Simulation summary

Sr₂Ni₄BiSb₃ in P4̄m2, tetragonal
functional: HSE06
calculated electronic band gap: 0.00 eV